Calculated properties

| crystal | space group | case | functional | result |
|---|---|---|---|---|
| Cu3AsSe4 | I-42m | [110], [001] shear strain component = +3% | PET-MAD-S 1.6 (machine-learned potential) | strain energy per atom 2.327 meV per atom; shear stress component 1.096 GPa |
| BaZnO2 | P3121 | ε_[0001] = -2.4%, uniaxial | r²SCAN | strain energy per atom 2.808 meV per atom; uniaxial stress (+ tensile, − compressive) -2.228 GPa |
| beta-cristobalite SiO2 | I-42d | biaxially strained by +1.6% in the (001) plane | r²SCAN | strain energy per atom 0.442 meV per atom; average in-plane stress (tensile positive) 0.653 GPa |
| 3R-WS2 | R3m | biaxially strained by +3% in the (0001) plane | rev-vdW-DF2 | strain energy per atom 27.07 meV per atom; average in-plane stress (tensile positive) 7.839 GPa |
| Ag2SnPbBr6 | Cm | +2% biaxial strain in the (001) plane | DFT-LDA | strain energy per atom 2.195 meV per atom; average in-plane stress (tensile positive) 0.523 GPa |
| wurtzite BeTe | P63mc | biaxially strained by -1.2% in the (0001) plane | GFN1-xTB (tight binding) | strain energy per atom 4.197 meV per atom; average in-plane stress (tensile positive) -2.677 GPa |
| rocksalt MgO | - | +3.6% equibiaxial strain in (110), other strain components zero | r²SCAN | strain energy per atom 29.26 meV per atom; average in-plane stress (tensile positive) 13.54 GPa |
| 2H-YCuO2 | - | biaxially strained by +1% in the (0001) plane | r²SCAN | strain energy per atom 1.876 meV per atom; average in-plane stress (tensile positive) 1.938 GPa |
| Ca2LaTaO6 | R-3 | biaxially strained by -1.6% in the (0001) plane | MACE-MPA-0 (machine-learned potential) | strain energy per atom 6.693 meV per atom; average in-plane stress (tensile positive) -4.584 GPa |
| Hf2Ge | I4/mcm | ε_[100] = +1.5%, uniaxial | HSE | strain energy per atom 2.619 meV per atom; uniaxial stress (+ tensile, − compressive) 3.141 GPa |
| Tl2Au2Se3S | Amm2 | ε_[010] = +1.2%, uniaxial | HISS | strain energy per atom 0.335 meV per atom; uniaxial stress (+ tensile, − compressive) 0.332 GPa |
| AuGeTe4 | C2/m | biaxially strained by +1.2% in the (010) plane | MACE-MPA-0 (machine-learned potential) | strain energy per atom 1.967 meV per atom; average in-plane stress (tensile positive) 0.351 GPa |
| Mg2Hg2Se3Te | P3m1 | -1% biaxial strain in the (0001) plane | r²SCAN | strain energy per atom 1.452 meV per atom; average in-plane stress (tensile positive) -0.791 GPa |
| alpha-Bi2SeO5 | Aem2 | -0.8% biaxial strain in the (100) plane | PET-OMat-S+D3(BJ) (machine-learned potential) | strain energy per atom 0.796 meV per atom; average in-plane stress (tensile positive) -0.980 GPa |
| LaYTa2O8 | P2 | biaxially strained by +2.4% in the (001) plane | SevenNet-0+D3(BJ) (machine-learned potential) | strain energy per atom 9.116 meV per atom; average in-plane stress (tensile positive) 4.447 GPa |
| Ag4Cl3Br | I-42m | ε = +1.5% along [001], all other strain components zero | r²SCAN | strain energy per atom 0.650 meV per atom; uniaxial stress (+ tensile, − compressive) 0.508 GPa |